Calculated properties

Calculations on an O vacancy holding one H (charge 0; as H on metal; the missing O was bonded to 4 Ga; nearest metals Ga at 1.9 Å, Ga at 2.1 Å, Ga at 2.5 Å, Ga at 2.5 Å and Ga at 2.6 Å) in amorphous ternary oxide containing indium and gallium in a mole ratio of 1 to 5 with r²SCAN (remark: not checked against measurements; a learned potential made the glass; it may ionize in a larger cell; this form is never the stable one in HSE06) yield an In, Ga and H hyperfine-induced ESR width (SD of the full spectrum about its centre) of 103.7 mT, an overall ESR hyperfine broadening from In, Ga and H nuclei (standard deviation σ, single dominant nucleus excluded) of 24.5 mT and a spin participation ratio (as a fraction of a cell of about 180 atoms) of 0.028. With HSE06 on r2SCAN geometries, we obtain for an O vacancy (charge +1; the missing O was bonded to 3 Ga; nearest metals Ga at 1.8 Å, Ga at 1.9 Å, Ga at 2.2 Å, Zn at 2.8 Å and Ga at 3.5 Å) in amorphous 1:2:1 indium-gallium-zinc oxide (remark: not checked against measurements; a learned potential made the glass; this form is never the stable one in HSE06) an In, Ga and H hyperfine-induced ESR width (SD of the full spectrum about its centre) of 106.8 mT, an overall ESR hyperfine broadening from In, Ga and H nuclei (standard deviation σ, single dominant nucleus excluded) of 9.2 mT and a spin participation ratio (as a fraction of a cell of about 170 atoms) of 0.028. Calculations on an O vacancy holding one H (charge 0; as H on metal; the missing O was bonded to 1 Ga and 2 Zn; nearest metals Zn at 1.7 Å, Ga at 1.9 Å, Zn at 2.3 Å, Zn at 3.2 Å and Zn at 3.4 Å) in amorphous Ga-Zn oxide (Ga:Zn = 1:2) with HSE06 on r2SCAN geometries (remark: not checked against measurements; a learned potential made the glass; it may ionize in a larger cell; this form is never the stable one in HSE06) yield an In, Ga and H hyperfine-induced ESR width (SD of the full spectrum about its centre) of 83.0 mT, an overall ESR hyperfine broadening from In, Ga and H nuclei (standard deviation σ, single dominant nucleus excluded) of 2.7 mT and a spin participation ratio (as a fraction of a cell of about 160 atoms) of 0.033. Calculations on an O vacancy with two H 2.3 and 2.4 Å away (charge +1; as H2; the missing O was bonded to 3 Ga; the metals nearest to the vacant site are Ga at 1.7 Å, Ga at 2.6 Å, Ga at 2.8 Å, Ga at 2.9 Å and Ga at 3.4 Å) in amorphous ternary oxide containing gallium and zinc in a mole ratio of 5 to 1 with HSE06 on r2SCAN geometries (remark: not checked against measurements; a learned potential made the glass; this form is never the stable one in HSE06) yield an In, Ga and H hyperfine-induced ESR width (SD of the full spectrum about its centre) of 165.1 mT, an overall ESR hyperfine broadening from In, Ga and H nuclei (standard deviation σ, single dominant nucleus excluded) of 3.9 mT and a spin participation ratio (as a fraction of a cell of about 170 atoms) of 0.017. With HSE06 on r2SCAN geometries, we obtain for an O vacancy holding one H (charge 0; as H on metal; the missing O was bonded to 2 In, 1 Ga and 1 Zn; nearest metals Zn at 1.7 Å, Ga at 1.9 Å, In at 2.3 Å, In at 2.6 Å and In at 3.9 Å) in a-InGaZnO4 at a low density of 5.24 g/cm³ (remark: not checked against measurements; a learned potential made the glass; this form is never the stable one in HSE06) an In, Ga and H hyperfine-induced ESR width (SD of the full spectrum about its centre) of 82.0 mT, an overall ESR hyperfine broadening from In, Ga and H nuclei (standard deviation σ, single dominant nucleus excluded) of 48.7 mT and a spin participation ratio (as a fraction of a cell of about 170 atoms) of 0.039. Calculations on an O vacancy holding one H (charge 0; as H on metal; the missing O was bonded to 2 Ga and 1 Zn; nearest metals Ga at 1.8 Å, Zn at 2.0 Å, Ga at 2.4 Å, Ga at 2.6 Å and Zn at 3.2 Å) in amorphous Ga-Zn oxide (Ga:Zn = 2:1) with r²SCAN (remark: not checked against measurements; a learned potential made the glass; it may ionize in a larger cell; this form is never the stable one in HSE06) yield an In, Ga and H hyperfine-induced ESR width (SD of the full spectrum about its centre) of 93.9 mT, an overall ESR hyperfine broadening from In, Ga and H nuclei (standard deviation σ, single dominant nucleus excluded) of 5.7 mT and a spin participation ratio (as a fraction of a cell of about 170 atoms) of 0.041. With r²SCAN, we obtain for an O vacancy with one H 2.9 Å away (charge 0; as H on metal; the missing O was bonded to 3 In and 1 Zn; the metals nearest to the vacant site are In at 2.1 Å, In at 2.2 Å, Zn at 2.3 Å, In at 2.3 Å and In at 3.6 Å) in amorphous 4:1:1 indium-gallium-zinc oxide (remark: not checked against measurements; a learned potential made the glass; it may ionize in a larger cell; this form is never the stable one in HSE06) an In, Ga and H hyperfine-induced ESR width (SD of the full spectrum about its centre) of 291.6 mT, an overall ESR hyperfine broadening from In, Ga and H nuclei (standard deviation σ, single dominant nucleus excluded) of 58.1 mT and a spin participation ratio (as a fraction of a cell of about 170 atoms) of 0.084. With HSE06 on r2SCAN geometries, we obtain for an O vacancy with one H 2.5 Å away (charge 0; as H on metal; the missing O was bonded to 3 Ga; the metals nearest to the vacant site are Ga at 1.8 Å, Ga at 1.8 Å, Ga at 2.5 Å, Ga at 3.1 Å and Ga at 3.4 Å) in Ga2O3 with an amorphous structure (remark: not checked against measurements; a learned potential made the glass; this form is never the stable one in HSE06) an In, Ga and H hyperfine-induced ESR width (SD of the full spectrum about its centre) of 110.2 mT, an overall ESR hyperfine broadening from In, Ga and H nuclei (standard deviation σ, single dominant nucleus excluded) of 14.4 mT and a spin participation ratio (as a fraction of a cell of about 180 atoms) of 0.029. Calculations on an O vacancy holding one H (charge 0; as H on metal; the missing O was bonded to 2 In and 2 Zn; nearest metals In at 2.0 Å, Zn at 2.1 Å, Zn at 2.3 Å, In at 2.6 Å and Zn at 2.7 Å) in amorphous ternary oxide containing indium and zinc in a mole ratio of 1 to 3 with LAK on r2SCAN geometries (remark: not checked against measurements; a learned potential made the glass; it may ionize in a larger cell; this form is never the stable one in HSE06) yield an In, Ga and H hyperfine-induced ESR width (SD of the full spectrum about its centre) of 103.8 mT, an overall ESR hyperfine broadening from In, Ga and H nuclei (standard deviation σ, single dominant nucleus excluded) of 10.6 mT and a spin participation ratio (as a fraction of a cell of about 150 atoms) of 0.081.